Simulation summary

Formula, Space group, Method, Elastic shear modulus [GPa], Elastic modulus [GPa]
Pb3CdRu4O14, R-3m, r²SCAN+U, 91, 231